Relaxed structures from a DFT study of these cases:
- bis(acetylacetonato)dicarbonylruthenium adsorbed on amorphous TiO2 with 4.1 OH per nm²
- the reaction Ru(acac)2(CO)2 → Ru(acac)(CO)2* + acac* (Ru(acac)2(CO)2 = bis(acetylacetonato)dicarbonylruthenium) on amorphous TiO2 with 4.1 OH per nm²
- the reaction Ru(acac)2(CO)2 → RuC12H14O6* (in which its C bonds to the surface's O; Ru(acac)2(CO)2 = bis(acetylacetonato)dicarbonylruthenium) on amorphous TiO2 with 4.1 OH per nm²
- the reaction Ru(acac)2(CO)2 → Ru(acac)2(CO)* + CO (Ru(acac)2(CO)2 = bis(acetylacetonato)dicarbonylruthenium) on amorphous TiO2 with 4.1 OH per nm²

They can include metastable forms and reference structures, such as a clean host or a free molecule. Learned potentials proposed many of the starting structures, and made any amorphous part.

A slab (C7H12O79RuTi36), relaxed in r2SCAN+rVV10 with the first 47 atoms held:
135
Lattice="13 0 0 -6.5 11.2583 0 0 0 35" pbc="T T F"
O 7.145 3.862 6
O -3.152 5.491 6.403
O 4.19 3.112 6.476
O 3.922 0.177 6.751
Ti 8.773 4.061 6.781
O -2.293 8.465 6.923
O 9.6 2.466 7.042
Ti 5.65 3.967 7.07
Ti -2.344 6.75 7.476
Ti 3.905 1.723 7.724
O 5.365 5.664 7.66
Ti -2.189 10.043 7.885
O -0.652 6.258 7.987
Ti 9.406 1.253 8.396
O 8.118 4.448 8.43
O 4.618 8.38 8.356
O 4.009 11.092 8.418
O 5.609 2.754 8.466
O 7.615 0.843 8.588
O 2.293 1.978 8.579
O -0.467 9.516 8.633
O -3.709 9.711 8.83
Ti 5.281 6.845 9.042
O 4.681 0.531 9.054
O -3.212 6.684 9.059
O 7.301 7.459 9.077
O 1.489 4.777 9.332
O 6.505 10.214 9.358
Ti 4.756 9.804 9.48
Ti 6.247 1.338 9.596
Ti 8.244 5.801 9.605
Ti 0.102 5.889 9.558
Ti -5.104 9.102 9.731
O 9.808 2.031 9.946
O 3.756 6.204 9.909
Ti 1.299 1.832 10.098
Ti 0.307 9.35 10.187
O 2.165 9.78 10.227
O -0.526 1.768 10.281
O 6.402 5.481 10.282
O 0.693 7.411 10.531
Ti 2.87 4.807 10.566
O -1.097 5.112 10.661
O 4.293 3.589 10.766
O 5.373 8.192 10.752
O -0.17 11.157 10.923
O 1.778 0.325 10.963
O 6.775 2.556 11.072
Ti 10.991 1.421 11.204
O 8.911 5.031 11.15
O -1.404 8.974 11.192
O 1.804 3.084 11.348
O 4.369 10.725 11.271
Ti 5.817 4.252 11.433
O -4.385 8.777 11.432
Ti -2.446 4.937 11.842
Ti 2.652 10.123 11.933
O 1.988 5.531 12.101
O 8.758 0.701 12.16
O 10.698 3.045 12.168
Ti 1.513 7.303 12.299
Ti -2.793 8.577 12.292
O 4.738 5.607 12.372
Ti 5.086 7.544 12.389
O 3.12 8.168 12.394
O 0.914 9.352 12.401
O -2.449 6.751 12.52
Ti -0.75 10.459 12.603
Ti 2.158 0.092 12.729
Ti 7.435 1.811 12.691
O -2.68 10.629 12.695
O 6.812 7.079 12.964
O 11.919 1.167 13.101
Ti 1.9 3.387 13.22
O 6.382 3.881 13.303
O 6.245 0.724 13.479
O 5.408 9.057 13.512
O 2.203 1.65 13.597
O -5.556 10.367 13.645
O -2.166 4.76 13.807
O 0.491 6.88 13.837
O -1.218 9.043 13.796
Ti -1.429 2.977 13.893
H 0.248 5.946 13.949
O 0.293 3.659 13.965
Ti 7.375 8.442 13.989
O -3.757 8.173 14.054
Ti 5.334 10.841 14.055
O 8.374 2.504 14.155
O 3.293 4.041 14.214
Ti 4.828 4.946 14.184
O 3.434 10.708 14.285
Ti -2.899 6.447 14.421
O 4.446 6.684 14.656
Ti 7.545 4.133 15.021
O 8.555 5.611 14.951
Ti -0.44 8.332 15.228
O 1.406 8.846 15.289
O 10.825 2.353 15.373
O -1.62 6.929 15.589
O 5.945 4.644 15.674
O 6.83 8.17 15.689
O 5.906 11.161 15.749
Ti 9.076 1.799 15.805
Ti 2.633 9.985 15.831
Ti 5.133 7.571 16.107
H 6.457 10.464 16.134
O 7.931 0.32 16.219
O 4.084 8.967 16.385
O 8.293 3.232 16.496
O -0.893 9.525 16.527
H -0.452 10.389 16.51
O 10.054 0.474 17.109
H 1.851 7.095 17.2
H 11.001 0.531 17.293
H 5.476 5.677 17.503
O 5.096 6.56 17.616
O 2.011 9.618 17.901
C 1.891 7.293 18.275
Ru 8.371 0.36 18.353
H 2.946 7.213 18.549
C 1.396 8.671 18.541
H 1.308 6.545 18.806
C 8.148 2.147 18.856
H -2.453 9.864 18.967
O -0.019 11.247 19.016
O 7.958 3.164 19.342
C 0.319 8.903 19.374
C -0.418 10.104 19.406
H -0.142 8.039 19.83
C -1.842 10.061 19.853
C 9.128 0.134 20.018
H -2.142 11.019 20.272
H -2.013 9.257 20.566
O 3.152 11.252 21.027

A slab (C7H12O79RuTi36), relaxed in r2SCAN+rVV10 with the first 47 atoms held:
135
Lattice="13 0 0 -6.5 11.2583 0 0 0 35" pbc="T T F"
O 7.145 3.862 6
O -3.152 5.491 6.403
O 4.19 3.112 6.476
O 3.922 0.177 6.751
Ti 8.773 4.061 6.781
O -2.293 8.465 6.923
O 9.6 2.466 7.042
Ti 5.65 3.967 7.07
Ti -2.344 6.75 7.476
Ti 3.905 1.723 7.724
O 5.365 5.664 7.66
Ti -2.189 10.043 7.885
O -0.652 6.258 7.987
Ti 9.406 1.253 8.396
O 8.118 4.448 8.43
O 4.618 8.38 8.356
O 4.009 11.092 8.418
O 5.609 2.754 8.466
O 7.615 0.843 8.588
O 2.293 1.978 8.579
O -0.467 9.516 8.633
O -3.709 9.711 8.83
Ti 5.281 6.845 9.042
O 4.681 0.531 9.054
O -3.212 6.684 9.059
O 7.301 7.459 9.077
O 1.489 4.777 9.332
O 6.505 10.214 9.358
Ti 4.756 9.804 9.48
Ti 6.247 1.338 9.596
Ti 8.244 5.801 9.605
Ti 0.102 5.889 9.558
Ti -5.104 9.102 9.731
O 9.808 2.031 9.946
O 3.756 6.204 9.909
Ti 1.299 1.832 10.098
Ti 0.307 9.35 10.187
O 2.165 9.78 10.227
O -0.526 1.768 10.281
O 6.402 5.481 10.282
O 0.693 7.411 10.531
Ti 2.87 4.807 10.566
O -1.097 5.112 10.661
O 4.293 3.589 10.766
O 5.373 8.192 10.752
O -0.17 11.157 10.923
O 1.778 0.325 10.963
O 6.791 2.552 11.11
Ti 10.979 1.437 11.204
O 8.894 5.044 11.159
O -1.389 8.982 11.243
O 1.814 3.081 11.34
O 4.4 10.735 11.275
Ti 5.826 4.221 11.423
O -4.388 8.817 11.447
Ti -2.454 4.968 11.832
Ti 2.651 10.167 11.955
O 1.953 5.516 12.098
O 8.796 0.764 12.153
O 10.695 3.075 12.151
O 4.679 5.57 12.325
Ti 1.513 7.298 12.289
Ti 5.05 7.493 12.346
O 3.118 8.121 12.308
Ti -2.798 8.612 12.321
O 0.927 9.365 12.432
O -2.448 6.785 12.514
Ti -0.718 10.475 12.634
Ti 2.136 0.049 12.725
O -2.677 10.658 12.714
Ti 7.504 1.878 12.776
O 6.787 6.958 12.98
O 11.862 1.199 13.13
Ti 1.859 3.365 13.209
O 6.296 3.858 13.344
O 6.339 0.724 13.511
O 5.455 8.95 13.452
O 2.121 1.615 13.571
O -5.626 10.346 13.657
O -2.182 4.783 13.777
Ti -1.472 3.031 13.892
O 0.248 3.661 13.946
O 0.524 6.924 13.882
O -1.227 9.123 13.899
O 3.437 10.398 13.886
Ti 5.395 10.78 13.873
H 0.258 5.998 13.995
Ti 7.305 8.328 14.002
Ti 4.72 4.974 14.124
O -3.799 8.18 14.059
O 8.411 2.611 14.23
O 3.236 3.984 14.227
Ti -2.913 6.471 14.414
O 4.222 6.705 14.552
Ti 7.431 4.229 15.025
O 8.585 5.586 14.986
Ti -0.416 8.312 15.271
O 1.402 8.898 15.362
O 10.822 2.551 15.477
O -1.611 6.876 15.542
Ti 2.837 9.874 15.538
O 5.863 5.022 15.607
O 5.441 11.061 15.649
O 6.717 7.965 15.676
Ti 9.158 2.101 16.069
Ti 5.053 7.303 16.086
O 8.819 0.258 16.328
H 5.538 10.324 16.272
O 4.072 8.818 16.381
O 7.898 3.313 16.541
O -0.833 9.219 16.772
H -0.194 9.556 17.423
H 5.22 5.56 17.72
O 4.89 6.467 17.705
O 9.778 2.103 17.965
H 10.695 1.811 18.069
H 0.443 7.438 18.322
C 6.949 1.27 18.359
O 5.902 1.726 18.355
Ru 8.628 0.447 18.479
O 1.256 9.855 18.602
O 3.99 10.843 18.611
H 6.278 9.924 18.692
C 1.864 8.826 19.091
C 4.2 9.688 19.115
C 0.988 7.623 19.25
H 5.804 8.267 19.176
C 5.634 9.33 19.339
C 3.207 8.755 19.442
H 1.558 6.74 19.524
H 3.556 7.805 19.819
H 0.234 7.826 20.014
C 8.575 0.753 20.29
H 5.897 9.564 20.375
O 8.539 0.966 21.416

A slab (C12H20O81RuTi36), relaxed in r2SCAN+rVV10 with the first 47 atoms held:
150
Lattice="13 0 0 -6.5 11.2583 0 0 0 35" pbc="T T F"
O 7.145 3.862 6
O -3.152 5.491 6.403
O 4.19 3.112 6.476
O 3.922 0.177 6.751
Ti 8.773 4.061 6.781
O -2.293 8.465 6.923
O 9.6 2.466 7.042
Ti 5.65 3.967 7.069
Ti -2.344 6.75 7.476
Ti 3.905 1.723 7.724
O 5.365 5.664 7.66
Ti -2.189 10.043 7.885
O -0.652 6.258 7.987
Ti 9.406 1.253 8.396
O 8.118 4.448 8.43
O 4.618 8.38 8.356
O 4.009 11.092 8.418
O 5.609 2.754 8.466
O 7.615 0.843 8.588
O 2.293 1.978 8.579
O -0.467 9.516 8.633
O -3.709 9.711 8.83
Ti 5.281 6.845 9.042
O 4.681 0.531 9.054
O -3.212 6.684 9.059
O 7.301 7.459 9.077
O 1.489 4.777 9.332
O 6.505 10.214 9.358
Ti 4.756 9.804 9.48
Ti 6.247 1.338 9.596
Ti 8.244 5.801 9.605
Ti 0.102 5.889 9.558
Ti -5.104 9.102 9.731
O 9.808 2.031 9.945
O 3.756 6.204 9.909
Ti 1.299 1.832 10.098
Ti 0.307 9.35 10.187
O 2.165 9.78 10.227
O -0.526 1.768 10.281
O 6.402 5.481 10.282
O 0.693 7.411 10.531
Ti 2.87 4.807 10.566
O -1.097 5.112 10.661
O 4.293 3.589 10.766
O 5.373 8.192 10.752
O -0.17 11.157 10.923
O 1.778 0.325 10.963
O 6.787 2.57 11.062
Ti 10.992 1.426 11.207
O 8.904 5.046 11.156
O 1.795 3.1 11.328
O -1.357 8.958 11.305
O 4.379 10.723 11.274
Ti 5.816 4.254 11.434
O -4.451 8.745 11.435
Ti -2.446 4.951 11.838
Ti 2.663 10.111 11.927
O 1.988 5.518 12.118
O 8.783 0.69 12.168
O 10.685 3.061 12.164
Ti 1.521 7.313 12.294
Ti -2.878 8.566 12.266
O 4.731 5.61 12.371
Ti 5.102 7.544 12.388
O 3.139 8.16 12.381
O 0.936 9.318 12.386
O -2.442 6.771 12.503
Ti 2.188 0.11 12.74
Ti 7.449 1.803 12.657
Ti -0.735 10.355 12.682
O -2.682 10.538 12.723
O 6.832 7.072 12.953
O 11.907 1.2 13.091
Ti 1.901 3.446 13.198
O 6.366 3.882 13.302
O 6.277 0.717 13.48
O 2.245 1.703 13.528
O 5.457 9.06 13.487
O -5.537 10.417 13.664
O -2.123 4.789 13.786
O 0.443 6.899 13.802
Ti -1.432 3.002 13.879
H 0.212 5.965 13.941
O 0.302 3.656 13.973
O -3.726 8.227 14.009
Ti 7.375 8.465 13.952
Ti 5.319 10.862 14.039
O 8.358 2.508 14.142
O 3.279 4.067 14.247
Ti 4.831 4.95 14.176
O -0.963 9.274 14.161
O 3.506 10.733 14.326
Ti -2.899 6.471 14.406
O 4.48 6.691 14.669
H 7.143 0.306 14.963
Ti 7.545 4.127 15.023
O 8.569 5.581 14.953
O 1.584 8.893 15.088
O 10.765 2.456 15.376
Ti -0.17 8.192 15.412
O 3.42 0.04 15.45
O -1.697 7.013 15.547
O 6.913 8.116 15.648
O 12.377 0.034 15.734
O 5.948 4.665 15.663
O 7.607 0.33 15.828
Ti 9.081 1.82 15.808
Ti 2.72 9.922 15.943
C 4.434 0.127 15.973
H -6.253 10.992 16.019
Ti 5.24 7.524 16.112
H 2.101 4.584 16.407
O 4.224 8.968 16.356
O 8.226 3.18 16.532
O 0.738 6.924 16.676
H 10.852 0.412 16.801
O 9.878 0.42 16.907
O -0.396 9.373 16.938
Ru 5.868 0.21 17.159
H 0.545 4.428 17.206
C 1.556 4.821 17.327
C 5.534 1.993 17.522
H 5.625 5.644 17.514
C 1.505 6.312 17.468
H 0.396 9.158 17.486
O 5.317 6.553 17.646
O 2.049 9.21 17.787
O 5.238 3.037 17.891
H 2.061 4.338 18.161
C 2.328 6.941 18.422
C 2.613 8.3 18.505
O -2.025 10.963 18.548
O 7.352 0.298 18.571
H 2.916 6.29 19.051
H 4.172 9.626 19.062
C 3.652 8.764 19.478
H 4.362 7.974 19.714
C 7.171 0.144 19.815
C -1.747 10.773 19.78
H 9.273 0.273 20.113
H -3.227 9.306 20.176
H 3.157 9.084 20.4
H -3.765 10.956 20.436
C -0.525 10.987 20.419
C -2.922 10.276 20.572
C 8.359 0.475 20.669
H 8.336 1.546 20.887
H -0.504 10.833 21.489
H -2.692 10.18 21.63
H 1.851 11.194 21.615

A slab (C11H20O80RuTi36), relaxed in r2SCAN+rVV10 with the first 47 atoms held:
148
Lattice="13 0 0 -6.5 11.2583 0 0 0 35" pbc="T T F"
O 7.145 3.862 6
O -3.152 5.491 6.403
O 4.19 3.112 6.476
O 3.922 0.177 6.751
Ti 8.773 4.061 6.781
O -2.293 8.465 6.923
O 9.6 2.466 7.042
Ti 5.65 3.967 7.07
Ti -2.344 6.75 7.476
Ti 3.905 1.723 7.724
O 5.365 5.664 7.66
Ti -2.189 10.043 7.885
O -0.652 6.258 7.987
Ti 9.406 1.253 8.396
O 8.118 4.448 8.43
O 4.618 8.38 8.356
O 4.009 11.092 8.418
O 5.609 2.754 8.466
O 7.615 0.843 8.588
O 2.293 1.978 8.579
O -0.467 9.516 8.633
O -3.709 9.711 8.83
Ti 5.281 6.845 9.042
O 4.681 0.531 9.054
O -3.212 6.684 9.059
O 7.301 7.459 9.077
O 1.489 4.777 9.332
O 6.505 10.214 9.358
Ti 4.756 9.804 9.48
Ti 6.247 1.338 9.596
Ti 8.244 5.801 9.605
Ti 0.102 5.889 9.558
Ti -5.104 9.102 9.731
O 9.808 2.031 9.946
O 3.756 6.204 9.909
Ti 1.299 1.832 10.098
Ti 0.307 9.35 10.187
O 2.165 9.78 10.227
O -0.526 1.768 10.281
O 6.402 5.481 10.282
O 0.693 7.411 10.531
Ti 2.87 4.807 10.566
O -1.097 5.112 10.661
O 4.293 3.589 10.766
O 5.373 8.192 10.752
O -0.17 11.157 10.923
O 1.778 0.325 10.963
O 6.774 2.561 11.083
O 8.893 5.02 11.147
Ti 10.989 1.424 11.201
O -1.421 8.994 11.218
O 1.806 3.084 11.343
O 4.377 10.723 11.278
Ti 5.81 4.257 11.44
O -4.405 8.801 11.442
Ti -2.46 4.952 11.829
Ti 2.662 10.11 11.942
O 10.696 3.058 12.149
O 1.976 5.523 12.099
O 8.773 0.704 12.155
Ti 1.502 7.299 12.296
Ti -2.823 8.583 12.319
O 4.705 5.599 12.368
Ti 5.075 7.527 12.373
O 3.119 8.151 12.377
O 0.914 9.325 12.36
O -2.497 6.764 12.5
Ti -0.751 10.37 12.636
Ti 2.144 0.078 12.732
Ti 7.445 1.795 12.673
O -2.695 10.619 12.762
O 6.793 7.045 12.985
O 11.914 1.195 13.098
Ti 1.883 3.393 13.207
O 6.33 3.888 13.32
O 6.293 0.672 13.51
O 5.419 9.035 13.474
O 2.173 1.649 13.59
O -5.58 10.371 13.664
O -2.195 4.771 13.784
O 0.452 6.84 13.813
O -1.182 9.004 13.839
Ti -1.44 3.016 13.868
H 0.243 5.9 13.947
O 0.281 3.691 13.956
Ti 7.318 8.425 14.007
Ti 5.329 10.836 13.991
O 8.352 2.541 14.139
O -3.806 8.198 14.056
O 3.252 4.04 14.233
Ti 4.795 4.94 14.183
O 3.467 10.635 14.177
Ti -2.973 6.453 14.406
O 4.403 6.681 14.663
H 7.041 0.421 15.01
Ti 7.485 4.128 15.049
O 8.484 5.599 14.964
O 1.38 9.001 14.983
Ti -0.306 8.198 15.297
O 10.798 2.446 15.373
O -1.754 6.956 15.551
O 7.701 0.387 15.741
O 5.871 4.629 15.693
O 6.739 8.171 15.707
O 5.802 11.159 15.733
Ti 9.093 1.875 15.805
Ti 2.597 10.002 15.771
H 2.769 1.693 15.955
Ti 5.049 7.556 16.129
H -1.739 10.025 16.091
H 6.35 10.481 16.152
O 3.943 8.93 16.403
O -0.907 9.656 16.413
O 8.236 3.229 16.535
H 2.204 5.115 16.459
H 10.836 0.36 16.732
O 0.636 7.214 16.725
O 9.863 0.406 16.834
H 3.494 3.022 16.826
O 5.164 1.104 16.982
C 3.032 2.043 16.957
H 0.86 4.725 17.516
C 1.785 5.304 17.453
H 5.457 5.644 17.459
C 4.029 1.11 17.568
H 2.126 2.131 17.552
O 5.035 6.506 17.607
C 1.471 6.761 17.558
Ru 0.159 11.144 17.553
O 1.573 9.625 17.658
H 2.495 4.976 18.208
C 7.439 1.111 18.635
C 2.056 7.537 18.579
C 3.665 0.323 18.668
C 1.964 8.915 18.673
H 2.653 0.447 19.026
O -0.835 10.345 19.107
H 2.604 7.01 19.347
C -2.053 10.637 19.346
O 7.888 1.857 19.396
H 3.002 10.479 19.657
C 2.339 9.649 19.912
H -2.718 8.795 20.16
H 1.435 10.082 20.348
C -2.661 9.842 20.464
H 2.809 8.995 20.642
H -3.658 10.191 20.723
H -2.015 9.889 21.342

A slab (C11H20O80RuTi36), relaxed in r2SCAN+rVV10 with the first 47 atoms held:
148
Lattice="13 0 0 -6.5 11.2583 0 0 0 35" pbc="T T F"
O 7.145 3.862 6
O -3.152 5.491 6.403
O 4.19 3.112 6.476
O 3.922 0.177 6.751
Ti 8.773 4.061 6.781
O -2.293 8.465 6.923
O 9.6 2.466 7.042
Ti 5.65 3.967 7.07
Ti -2.344 6.75 7.476
Ti 3.905 1.723 7.724
O 5.365 5.664 7.66
Ti -2.189 10.043 7.885
O -0.652 6.258 7.987
Ti 9.406 1.253 8.396
O 8.118 4.448 8.43
O 4.618 8.38 8.356
O 4.009 11.092 8.418
O 5.609 2.754 8.466
O 7.615 0.843 8.588
O 2.293 1.978 8.579
O -0.467 9.516 8.633
O -3.709 9.711 8.83
Ti 5.281 6.845 9.042
O 4.681 0.531 9.054
O -3.212 6.684 9.059
O 7.301 7.459 9.077
O 1.489 4.777 9.332
O 6.505 10.214 9.358
Ti 4.756 9.804 9.48
Ti 6.247 1.338 9.596
Ti 8.244 5.801 9.605
Ti 0.102 5.889 9.558
Ti -5.104 9.102 9.731
O 9.808 2.031 9.946
O 3.756 6.204 9.909
Ti 1.299 1.832 10.098
Ti 0.307 9.35 10.187
O 2.165 9.78 10.227
O -0.526 1.768 10.281
O 6.402 5.481 10.282
O 0.693 7.411 10.531
Ti 2.87 4.807 10.566
O -1.097 5.112 10.661
O 4.293 3.589 10.766
O 5.373 8.192 10.752
O -0.17 11.157 10.923
O 1.778 0.325 10.963
O 6.774 2.561 11.083
O 8.893 5.02 11.147
Ti 10.989 1.425 11.201
O -1.42 8.994 11.219
O 1.806 3.084 11.343
O 4.377 10.724 11.278
Ti 5.811 4.256 11.44
O -4.405 8.8 11.441
Ti -2.46 4.952 11.829
Ti 2.661 10.112 11.943
O 10.696 3.058 12.15
O 1.977 5.523 12.1
O 8.771 0.705 12.156
Ti 1.503 7.3 12.296
Ti -2.823 8.583 12.319
O 4.706 5.598 12.367
Ti 5.075 7.527 12.373
O 3.119 8.151 12.377
O 0.913 9.325 12.36
O -2.496 6.764 12.5
Ti -0.751 10.371 12.636
Ti 2.144 0.079 12.732
Ti 7.444 1.797 12.675
O -2.695 10.62 12.762
O 6.793 7.045 12.984
O 11.914 1.196 13.098
Ti 1.883 3.394 13.207
O 6.331 3.886 13.32
O 6.292 0.674 13.51
O 5.42 9.034 13.475
O 2.173 1.65 13.592
O -5.579 10.371 13.663
O -2.195 4.771 13.784
O 0.451 6.841 13.812
O -1.183 9.006 13.84
Ti -1.439 3.017 13.868
H 0.242 5.901 13.948
O 0.281 3.691 13.956
Ti 7.318 8.424 14.006
Ti 5.328 10.836 13.989
O 8.354 2.542 14.141
O -3.806 8.198 14.055
O 3.253 4.04 14.233
Ti 4.796 4.94 14.182
O 3.467 10.635 14.175
Ti -2.972 6.453 14.406
O 4.403 6.681 14.658
H 7.041 0.42 15.015
O 8.485 5.598 14.965
O 1.38 9.001 14.981
Ti 7.485 4.128 15.052
Ti -0.306 8.201 15.296
O 10.798 2.448 15.374
O -1.753 6.957 15.551
O 7.703 0.386 15.743
O 5.87 4.63 15.693
O 6.74 8.169 15.706
O 5.802 11.16 15.731
Ti 9.094 1.876 15.807
Ti 2.598 10.002 15.771
H 2.783 1.703 15.972
Ti 5.048 7.556 16.125
H -1.738 10.026 16.102
H 6.352 10.482 16.15
O 3.946 8.932 16.401
O -0.903 9.657 16.417
O 8.236 3.229 16.538
H 2.209 5.108 16.464
H 10.839 0.36 16.73
O 0.638 7.211 16.722
O 9.866 0.406 16.832
H 3.514 3.034 16.836
O 5.178 1.108 16.994
C 3.049 2.056 16.972
H 5.433 5.637 17.438
H 0.848 4.721 17.5
C 1.777 5.296 17.452
C 4.045 1.123 17.585
H 2.145 2.15 17.569
O 5.023 6.502 17.598
C 1.469 6.755 17.557
Ru 0.168 11.142 17.559
O 1.58 9.618 17.656
H 2.475 4.963 18.216
C 7.465 1.095 18.644
C 2.056 7.529 18.577
C 3.685 0.344 18.692
C 1.972 8.907 18.67
H 2.677 0.479 19.058
O -0.824 10.348 19.116
H 2.602 7.001 19.346
O 7.932 1.825 19.409
C -2.036 10.656 19.369
H 3.022 10.466 19.649
C 2.356 9.64 19.907
H -2.621 8.819 20.258
H 1.456 10.076 20.348
C -2.635 9.883 20.506
H 2.826 8.983 20.635
H -3.657 10.188 20.719
H -2.022 10.014 21.399

A slab (C7H12O79RuTi36), relaxed in r2SCAN+rVV10 with the first 47 atoms held:
135
Lattice="13 0 0 -6.5 11.2583 0 0 0 35" pbc="T T F"
O 7.145 3.862 6
O -3.152 5.491 6.403
O 4.19 3.112 6.476
O 3.922 0.177 6.751
Ti 8.773 4.061 6.781
O -2.293 8.465 6.923
O 9.6 2.466 7.042
Ti 5.65 3.967 7.069
Ti -2.344 6.75 7.475
Ti 3.905 1.723 7.724
O 5.365 5.664 7.66
Ti -2.189 10.043 7.885
O -0.652 6.258 7.987
Ti 9.406 1.253 8.396
O 8.118 4.448 8.43
O 4.618 8.38 8.356
O 4.009 11.092 8.418
O 5.609 2.754 8.466
O 7.615 0.843 8.588
O 2.293 1.978 8.579
O -0.467 9.516 8.633
O -3.709 9.711 8.83
Ti 5.281 6.845 9.042
O 4.681 0.531 9.054
O -3.212 6.684 9.059
O 7.301 7.459 9.077
O 1.489 4.777 9.332
O 6.505 10.214 9.357
Ti 4.756 9.804 9.48
Ti 6.247 1.338 9.596
Ti 8.244 5.801 9.605
Ti 0.101 5.889 9.558
Ti -5.105 9.102 9.731
O 9.809 2.031 9.945
O 3.756 6.204 9.909
Ti 1.299 1.832 10.098
Ti 0.307 9.35 10.187
O 2.165 9.78 10.227
O -0.526 1.768 10.281
O 6.402 5.481 10.282
O 0.693 7.411 10.531
Ti 2.87 4.807 10.566
O -1.097 5.112 10.661
O 4.293 3.589 10.766
O 5.373 8.192 10.752
O -0.17 11.157 10.923
O 1.778 0.325 10.963
O 6.78 2.584 11.074
Ti 10.989 1.415 11.191
O 8.897 5.044 11.158
O 1.81 3.081 11.335
O -1.356 8.973 11.33
O 4.391 10.719 11.268
O -4.417 8.717 11.425
Ti 5.801 4.271 11.455
Ti -2.457 4.945 11.831
Ti 2.672 10.12 11.959
O 10.694 3.05 12.132
O 1.953 5.519 12.093
O 8.781 0.709 12.152
Ti 1.521 7.304 12.292
Ti -2.868 8.562 12.301
O 4.683 5.597 12.378
Ti 5.104 7.509 12.375
O 3.136 8.127 12.368
O 0.946 9.345 12.436
O -2.423 6.761 12.524
Ti 2.174 0.114 12.734
Ti 7.465 1.833 12.657
Ti -0.741 10.403 12.668
O -2.702 10.561 12.745
O 6.818 7.005 12.992
O 11.925 1.188 13.071
Ti 1.866 3.409 13.198
O 6.337 3.939 13.337
O 6.245 0.774 13.447
O 5.485 9.01 13.452
O 2.194 1.67 13.601
O -5.554 10.373 13.611
O -2.249 4.734 13.783
Ti -1.463 2.994 13.859
O 0.242 3.688 13.906
H 0.206 5.97 13.929
O 0.492 6.896 13.856
Ti 5.417 10.821 13.93
O -3.727 8.204 14.042
Ti 7.356 8.404 13.995
O 3.508 10.511 14.031
O 8.394 2.607 14.098
O 3.22 4.09 14.196
Ti 4.762 4.988 14.217
O -1.041 9.319 14.151
Ti -2.922 6.434 14.416
O 4.458 6.705 14.69
H 7.093 0.358 14.981
Ti 7.516 4.149 15.015
O 8.505 5.629 15.001
O 10.802 2.389 15.364
Ti -0.276 8.226 15.352
O 1.48 8.813 15.398
O -1.619 6.831 15.508
O 7.865 0.333 15.576
O 5.872 4.576 15.735
O 6.828 8.233 15.683
Ti 2.742 10.042 15.665
O 5.832 11.161 15.663
Ti 9.071 1.858 15.776
H 6.311 10.453 16.12
H 1.063 4.735 16.241
Ti 5.107 7.637 16.185
H -2.23 11.243 16.437
O 8.216 3.218 16.494
O 4.022 9.078 16.48
H 0.639 3.045 16.632
O 9.815 0.377 16.846
H 10.782 0.361 16.926
H 2.369 1.541 17.047
C 1.202 3.92 16.951
O -0.679 8.801 17.03
C 2.664 3.635 17.117
C 3.105 2.317 17.209
O 3.408 4.674 17.168
H 5.798 0.253 17.314
C 4.725 0.423 17.328
C 4.422 1.888 17.425
H -1.418 8.413 17.507
O 5.222 6.659 17.572
O 5.424 2.616 17.73
Ru 5.356 4.655 17.847
H 0.808 4.258 17.914
H -2.192 11.162 18.195
C 7.103 4.798 18.488
O 8.141 4.956 18.944
C 4.777 4.687 19.582
O 4.395 4.703 20.662
